ordered Bi2Se0.5Te2.5 (R-3m, #166), [1-100] axis strained uniaxially by +0.8%
functional: rVV10
lowest optical phonon at the zone centre (negative if imaginary): 17.59 cm⁻¹

Mo1 Sc1 V4 (F-43m, #216)
functional: HSE06
lowest optical phonon at the zone centre (negative if imaginary): -116.6 cm⁻¹

In1 Se2 Y1 (Amm2, #38)
functional: PBEsol
lowest optical phonon at the zone centre (negative if imaginary): 38.79 cm⁻¹

Ni3PdCd8 (Pm-3m)
functional: r²SCAN
lowest optical phonon at the zone centre (negative if imaginary): 72.04 cm⁻¹